First-principles data

AlSiS (No. 166), orbitals: Al S Si by r²SCAN+D4 -> Si p-projected share of the lowest unoccupied states of the isolated monolayer 6 %